First-principles data

At the r²SCAN level, Rb₂PbGeO₄ (Pmmn) shows an energy separation ΔE to the next valence band of 0.00 eV. According to r²SCAN, AcSbF₈ (P2₁/m) has an energy separation ΔE to the next valence band of 0.00 eV. According to r²SCAN, Li2CaHfF8 (I-4) has an energy separation ΔE to the next valence band of 0.00 eV. According to r2SCAN+rVV10, C13H8BrI2NO (P-1) has an energy separation ΔE to the next valence band of 0.05 eV. According to r²SCAN, monoclinic gallium(III) sulfide (Cc) has an energy separation ΔE to the next valence band of 0.14 eV. At the r²SCAN level, AgInO(SeO₄) (C2/c) shows an energy separation ΔE to the next valence band of 0.28 eV. According to r2SCAN+rVV10, CsRbTlSb (Imm2) has an energy separation ΔE to the next valence band of 0.82 eV. According to r²SCAN, LiAlF4 (P21/c) has an energy separation ΔE to the next valence band of 0.00 eV. At the r²SCAN level, CaMg₂AsN (P4/mmm) shows an energy separation ΔE to the next valence band of 0.00 eV. At the r2SCAN+rVV10 level, Rb3TmY2Se6 (C2/m) shows an energy separation ΔE to the next valence band of 0.00 eV. At the r²SCAN level, LiAgZrF₆ (P-31c) shows an energy separation ΔE to the next valence band of 0.00 eV. According to r2SCAN+rVV10, K₂Cd(SeCN)₄·2H₂O (C2/c) has an energy separation ΔE to the next valence band of 0.00 eV. According to r2SCAN+rVV10, Rb₅Br₄Cl (I4/mmm) has an energy separation ΔE to the next valence band of 0.00 eV. According to r²SCAN, PbMg(CO₃)₂ (R-3) has an energy separation ΔE to the next valence band of 0.45 eV. According to r2SCAN+rVV10, C₁₃H₉FN₄O₄ (P-1) has an energy separation ΔE to the next valence band of 0.06 eV. At the r2SCAN+rVV10 level, C₁₃H₁₄O₃ (P-1) shows an energy separation ΔE to the next valence band of 0.00 eV. At the r²SCAN level, YAgSeS (R-3m) shows an energy separation ΔE to the next valence band of 0.01 eV. According to r2SCAN+rVV10, FrNa₂P (Pmmn) has an energy separation ΔE to the next valence band of 0.00 eV. According to r²SCAN, K₂Zn₆O₇ (P4₂/mnm) has an energy separation ΔE to the next valence band of 0.00 eV. At the r2SCAN+rVV10 level, C₁₆H₁₅CdClN₂O₂S (P-1) shows an energy separation ΔE to the next valence band of 0.11 eV. According to r2SCAN+rVV10, BaPdCl₆ (C2/c) has an energy separation ΔE to the next valence band of 0.00 eV. At the r2SCAN+rVV10 level, Tl₂NbOF₅ (I4mm) shows an energy separation ΔE to the next valence band of 0.23 eV. At the r²SCAN level, Nb₂Ir₂SnGe (Pm) shows an energy separation ΔE to the next valence band of 0.00 eV. According to r2SCAN+rVV10, double perovskite Cs₂LiLuCl₆ has an energy separation ΔE to the next valence band of 0.00 eV. According to r²SCAN, NaTlCa₂F₈ (Pmmm) has an energy separation ΔE to the next valence band of 0.37 eV. At the r²SCAN level, potassium dibromotetranitroplatinate(IV) (P2₁/c) shows an energy separation ΔE to the next valence band of 0.00 eV. According to r²SCAN, Cs₄SrHg₃F₁₂ (Im-3m) has an energy separation ΔE to the next valence band of 0.59 eV. According to r²SCAN, AgZnF₅ (P-1) has an energy separation ΔE to the next valence band of 0.29 eV. According to r2SCAN+rVV10, K₃Tm₂SbTe₆ (C2/m) has an energy separation ΔE to the next valence band of 0.14 eV. At the r²SCAN level, La₂SnO₅ (Pnma) shows an energy separation ΔE to the next valence band of 0.00 eV. According to r2SCAN+rVV10, C₁₂H₁₄N₂O (P-1) has an energy separation ΔE to the next valence band of 0.00 eV. According to r²SCAN, LaMoBO6 (P21/c) has an energy separation ΔE to the next valence band of 0.00 eV.